Computed values

harmonic transition-state theory on optB88-vdW//rev-vdW-DF2 predicts that the elementary step BH3* ⟶ BH2* + H* on an Ir(111) surface precovered with hexafluoroacetylacetonate at 1.9 nm⁻² (1.61 nm² cell, hfac: hexafluoroacetylacetonate) (remark: the same calculation in rev-vdW-DF2 missed its lab check on clean surfaces' barriers; no saddle was found on the path) has a decadic logarithm of the forward rate coefficient in s⁻¹ at 200 °C of 12.3, a decadic logarithm of the forward rate coefficient in s⁻¹ at 300 °C of 12.7, a decadic logarithm of the forward rate coefficient in s⁻¹ at 400 °C of 13.0 and a log10 of the reverse rate constant in s⁻¹ at 300 °C, per site at unit coverages of 12.5. rev-vdW-DF2 predicts that CF3CO on the (100) surface of rhodium (remark: this method missed its lab check) has a ΔE_form (ref. H2O(g), CH4(g), HF(g), H2(g)) of 3.15 eV. LC-ωPBE-D3(BJ)/SMD//B3LYP-D4 predicts that the aqueous-phase attack of the HF2⁻ ion that cleaves the Si–N bond of SiF3-N(SiH3)2 (a cluster representing silicon nitride) (microsolvated by 4 extra waters, 1 mol/L etchant, associative route) (remark: this method missed its lab check) has a G(INT3, adduct) − G(separated reactants) at 25 °C of -57.9 kJ/mol, a Gibbs free energy change at 25 °C on going from the separated reactants to transition state 4 (breaking of the Si-N bond) of -50.9 kJ/mol and a relative free energy of the product complex (PC) at 25 °C, with the sum of the isolated reactants set to zero of -69.8 kJ/mol. optB88-vdW//rev-vdW-DF2 predicts that the reaction SiF* → F* + Si* on Si-terminated tetragonal WSi2(112) precovered with 12.1 O per nm² (surface cell area 1.24 nm²) (remark: not checked against measurements; the surface itself rearranges; the layer rearranges into a higher form than its reference, and a lower one may exist; an adsorbed state may be short-lived; may include a further rebuilding of the surface) has a ΔrE for separately adsorbed species of -0.72 eV. DFT (r2SCAN) gives one additional Cl atom incorporated in an amorphous Ti42C17N41 matrix (in one cell, at the most stable site, with nearby atoms Ti 2.38, Ti 2.42, N 2.64, Ti 2.98 Å away) (remark: a learned potential made the glass) a wavenumber of the lowest of three localised chlorine modes in a rigid host of 165 cm^-1, a ν2 of Cl (fixed host, ν1 ≤ ν2 ≤ ν3) of 227 cm^-1 and a Cl vibrational frequency (frozen host, highest of three modes) of 315 cm^-1. PW6B95-D3(BJ)//ωB97X-D3(BJ) predicts that the protolytic cleavage of a ligand from Zn(C2H5)2 by (CH3)3CNH2 yielding Zn((CH3)3CNH)(C2H5) and C2H6 in the gas phase has an enthalpy of reaction at 298 K of -52.6 kJ/mol. r2SCAN+rVV10 predicts that the band of the O-H stretch of hydrogen-bonded OH bonded to Si (the lower in wavenumber of 2 such; one mode per cell) at the reacting site after the step O-SiMe3* + ZrCp(NMe2)3 → O-Zr(C5H5)(NMe2)2* + SiMe3(NMe2) (earlier: SiMe3(NMe2) binds at O-H and loses NMe2 as HNMe2) on alpha-cristobalite SiO2 (101) surface carrying 4.9 × 10¹⁴ single silanols/cm² (cell area 1.6 nm²) (remark: such values missed their lab check in r2SCAN+rVV10; the product may have lower forms) has a harm. freq. of 2574 cm^-1 and a harmonic vibrational frequency upon H-to-D isotopic substitution of 1899 cm^-1. PBEsol on r2SCAN geometries predicts that an extra Mo atom in densified amorphous SiO2 (charge +2, Fermi level at mid-gap, mean over cells' lowest sites) (remark: not checked against measurements; the glass is a bond-switching model) has a solution energy relative to bulk Mo of 5.50 eV and a solution energy (atomic Mo reference) of -1.61 eV.